Simulation summary

[LAK on r²SCAN geometries] InGaZnO4 in the amorphous phase, Zn atom (bonded to 4 O; 2.20 Å from the defect) at an O vacancy (charge 0; the missing O was bonded to 3 In and 1 Zn; nearest metals In at 1.3 Å, In at 2.1 Å, Zn at 2.2 Å, In at 2.9 Å and Ga at 3.0 Å) (remark: such values missed their lab check; a learned potential made the glass): QCC C_Q for Zn-67 = -18.0 MHz